First-principles data

- Li1 Na2 S4 V1 [No. 31]: r2SCAN effective mass of electrons along the crystallographic b axis 2.0 m_0, electron effective mass along the a axis 3.2 m_0, m_e* along c 3.6 m_0
- Li3 O8 Rh1 Sc3 [No. 166]: r2SCAN m_e* in the ab plane 7.4 m_0, m_e* along c 12 m_0
- Ba1 Co3 H2 O10 V2 [No. 166]: r2SCAN+U m_e* in the ab plane 12 m_0, m_e* along c 19 m_0
- C12H13CdNO6S2 [No. 4]: r2SCAN+rVV10 effective mass of electrons along the crystallographic b axis 3.7 m_0, electron effective mass along the a axis 6.6 m_0
- KLiZnS2 [I-4m2]: r2SCAN m_e* in the ab plane 0.27 m_0, m_e* along c 0.36 m_0
- Cs2WBr2F4 [I4/mmm]: r2SCAN+U+rVV10 m_e* in the ab plane 46 m_0
- As1 Li1 Na1 Rb1 [No. 160]: r2SCAN+rVV10 m_e* in the ab plane 0.14 m_0, m_e* along c 0.17 m_0
- Bi1 Cu1 O6 Sr2 [No. 12]: r2SCAN effective mass of electrons along the crystallographic b axis 2.3 m_0, electron effective mass along a direction 3° from [001] 5.6 m_0, CB effective mass m_e* at 3° from the a* direction 12 m_0
- Cl4 Pb1 Sn1 [No. 14]: r2SCAN+rVV10 electron mass 5° off the [101] direction 0.67 m_0, effective mass of electrons along the crystallographic b axis 0.84 m_0, electron mass 5° off the [10−1] direction 1.2 m_0
- C22H18Ag4N4O8 [No. 2]: r2SCAN+rVV10 electron effective mass along the a axis 4.0 m_0
- ordered InTe0.5S2.5 [No. 1]: r2SCAN+rVV10 CB effective mass m_e* at 46° from the a* direction 0.54 m_0, electron effective mass at 11° from the normal to the ab plane 0.99 m_0, electron effective mass at 29° from the a axis 7.2 m_0
- Ca2CuFeO3S [P4/nmm]: r2SCAN m_e* in the ab plane 8.8 m_0
- C16H14O10 [No. 2]: r2SCAN+rVV10 electron mass 11° off the [1−10] direction 1.1 m_0, electron mass 20° off the [110] direction 5.3 m_0, electron effective mass along a direction 12° from [001] 7.5 m_0
- Au1 F6 K1 [No. 166]: r2SCAN m_e* in the ab plane 6.1 m_0, m_e* along c 2.1 m_0
- Cu1 Lu1 O1 S1 [No. 129]: r2SCAN m_e* in the ab plane 0.27 m_0, m_e* along c 0.50 m_0
- Hf1 Sn1 Te3 [No. 62]: r2SCAN+rVV10 effective mass of electrons along the crystallographic b axis 0.16 m_0, electron effective mass along the a axis 9.4 m_0, m_e* along c 18 m_0
- Na1 O6 P2 Tl1 [No. 15]: r2SCAN electron effective mass at 27° from the normal to the ab plane 0.59 m_0, electron mass 4° off the [10−1] direction 0.64 m_0, effective mass of electrons along the crystallographic b axis 0.73 m_0
- C18H12N6 [P-1]: r2SCAN+rVV10 electron mass 14° off the [11−1] direction 4.6 m_0, electron mass 18° off the [011] direction 5.3 m_0, electron mass 28° off the [1−10] direction 14 m_0
- B6 Ba1 K1 O12 Y1 [No. 146]: r2SCAN m_e* in the ab plane 0.69 m_0, m_e* along c 0.44 m_0
- C6H8BaO10S2 [No. 2]: r2SCAN+rVV10 electron effective mass along a direction 13° from [001] 15 m_0, CB effective mass m_e* at 14° from the a* direction 23 m_0
- C2H18MgN2O12S2 [P-1]: r2SCAN+rVV10 electron mass 15° off the [101] direction 0.65 m_0, electron effective mass at 3° from the normal to the ac plane 0.85 m_0, electron mass 12° off the [10−1] direction 1.3 m_0
- Cs1 O6 Tl1 V2 [No. 15]: r2SCAN effective mass of electrons along the crystallographic b axis 5.0 m_0, electron effective mass at 25° from the a axis 5.1 m_0, electron effective mass at 25° from the normal to the ab plane 6.5 m_0
- Li2 Pa1 S3 [No. 12]: r2SCAN electron mass 9° off the [101] direction 1.7 m_0, electron mass 7° off the [10−1] direction 4.5 m_0, effective mass of electrons along the crystallographic b axis 4.6 m_0
- Br1 I1 Mg1 [No. 12]: r2SCAN+rVV10 CB effective mass m_e* at 3° from the a* direction 0.39 m_0, conduction-band effective mass normal to that direction 0.28 m_0